Calculated properties

Task: estimate the optPBE-vdW result for cubic NiMn2Cr (Fm-3m) ((001) plane strained biaxially by +2.4%) (remark: doubtful).
Answer: average volume per atom 12.1 A^3/atom